Calculated properties

- cubic silver(I) iodide (space group F-43m): DFT-r2SCAN relative energy of the rock-salt structure 37 meV/atom